According to r2SCAN+D3(BJ), monoclinic C2H8N4O3 (P2_1/c) (at 1.5 GPa) has a longest distance from H to its first shell of neighbours of 1.031 Å and a change in volume of -6.380 %. According to HSE06+D3, oxammite (C2H10N2O5) has a longest distance from H to its first shell of neighbours of 1.035 Å. At the HSE06+D3 level, triclinic C14H12Cl6Si2 (P-1) (at 1.5 GPa) shows a longest distance from H to its first shell of neighbours of 1.096 Å and a change in volume of -10.67 %. At the HSE06+D3 level, monoclinic C7H4Br2O (P2_1/m) (+3% equibiaxial strain in (010)) shows a longest distance from H to its first shell of neighbours of 1.084 Å and a strain normal to the (010) plane of -1.398 %. According to r2SCAN+D3(BJ), orthorhombic benzene (C6H6) (+1.5% equibiaxial strain in (010)) has a longest distance from H to its first shell of neighbours of 1.084 Å and a strain normal to the (010) plane of -1.494 %. According to r2SCAN+D3(BJ), C4H9N7 (P21/m) (at 2 GPa) has a longest distance from H to its first shell of neighbours of 1.079 Å and a change in volume of -9.652 %. According to r2SCAN+D3(BJ), orthorhombic C3H3IO2 (Cmce) (at 2 GPa) has a longest distance from H to its first shell of neighbours of 1.083 Å and a change in volume of -11.75 %. According to r2SCAN+D3(BJ), triclinic C8H6I4 (P-1) (at 6 GPa) has a longest distance from H to its first shell of neighbours of 1.083 Å and a change in volume of -21.50 %. According to HSE06+D3, triclinic C7H3ClN2O2 (P-1) (+2.25% equibiaxial strain in (001)) has a longest distance from H to its first shell of neighbours of 1.083 Å and a strain normal to the (001) plane of -1.653 %. At the r2SCAN+D3(BJ) level, C18H16N2O4 (P-1) (at 3 GPa) shows a longest distance from H to its first shell of neighbours of 1.087 Å and a change in volume of -13.00 %. According to r2SCAN+D3(BJ), triclinic C20H20F6O4PS12 (P-1) (+1.5% uniaxial deformation along [010]) has a longest distance from H to its first shell of neighbours of 1.096 Å. According to HSE06+D3, monoclinic C6H18SSi2 (C2/c) (at 4 GPa) has a longest distance from H to its first shell of neighbours of 1.089 Å and a change in volume of -20.28 %. At the HSE06+D3 level, C6H3Cl3 (C2/c) (at 3 GPa) shows a longest distance from H to its first shell of neighbours of 1.080 Å and a change in volume of -18.03 %. At the r2SCAN+D3(BJ) level, triclinic C20H10N4S2 (P-1) (at 3 GPa) shows a longest distance from H to its first shell of neighbours of 1.081 Å and a change in volume of -13.19 %. According to r2SCAN+D3(BJ), triclinic C16H8N2 (P-1) (at 2 GPa) has a longest distance from H to its first shell of neighbours of 1.081 Å and a change in volume of -10.33 %. At the rVV10 level, C6H8Al2O4 (P-1) shows a longest distance from H to its first shell of neighbours of 1.097 Å. At the HSE06+D3 level, triclinic C16H10ZnN4O2 (P-1) (+2.4% uniaxial deformation along [100]) shows a longest distance from H to its first shell of neighbours of 1.086 Å and a mean transverse strain of -0.851 %. According to HSE06+D3, monoclinic C2H4N2Se2 (P2_1/c) (at 1 GPa) has a longest distance from H to its first shell of neighbours of 1.086 Å and a change in volume of -8.518 %. At the r2SCAN+D3(BJ) level, C10H6S2 (P-1) (at 2 GPa) shows a longest distance from H to its first shell of neighbours of 1.080 Å and a change in volume of -10.47 %. According to r2SCAN+D3(BJ), C10H12N2 (P21/c) (at 1 GPa) has a longest distance from H to its first shell of neighbours of 1.095 Å and a change in volume of -6.572 %. At the r2SCAN+D3(BJ) level, C12H12N2Te2 (P-1) (-1.2% uniaxial strain along [001]) shows a longest distance from H to its first shell of neighbours of 1.094 Å. According to HSE06+D3, monoclinic C2H6Zn (P2_1/c) (at 2 GPa) has a longest distance from H to its first shell of neighbours of 1.093 Å and a change in volume of -15.49 %. At the r2SCAN+D3(BJ) level, orthorhombic C14H9I (Pnma) (at 3 GPa) shows a longest distance from H to its first shell of neighbours of 1.083 Å and a change in volume of -13.18 %. According to r2SCAN+rVV10, monoclinic Sn4H8N2S2 (C2/c) (+2% equibiaxial strain in (001)) has a longest distance from H to its first shell of neighbours of 1.718 Å and a strain normal to the (001) plane of -0.840 %. At the r2SCAN+D3(BJ) level, C12H10CuN12 (P-1) (-1.5% biaxial strain in the (001) plane) shows a longest distance from H to its first shell of neighbours of 1.083 Å and a strain normal to the (001) plane of 0.877 %. At the r2SCAN+D3(BJ) level, C2H2N2S2 (Pbca) (at 1.5 GPa) shows a longest distance from H to its first shell of neighbours of 1.081 Å and a change in volume of -8.690 %. At the r2SCAN+D3(BJ) level, C10H6B2F4N4 (C2/m) (at 6 GPa) shows a longest distance from H to its first shell of neighbours of 1.073 Å and a change in volume of -17.98 %. At the r2SCAN+D3(BJ) level, monoclinic C8H18N2O4 (C2/m) (at 2 GPa) shows a longest distance from H to its first shell of neighbours of 1.091 Å and a change in volume of -9.420 %. According to r2SCAN+D3(BJ), triclinic C22H4F8O2 (P-1) (at 4 GPa) has a longest distance from H to its first shell of neighbours of 1.080 Å and a change in volume of -13.95 %. At the HSE06+D3 level, triclinic C10H6Te2 (P-1) shows a longest distance from H to its first shell of neighbours of 1.085 Å. At the r2SCAN level, orthorhombic LaCoH5 (Immm) (at 4 GPa) shows a longest distance from H to its first shell of neighbours of 1.880 Å and a change in volume of -4.290 %. According to r2SCAN+D3(BJ), triclinic C4H5N3O2 (P1) (at 6 GPa) has a longest distance from H to its first shell of neighbours of 1.083 Å and a change in volume of -18.38 %.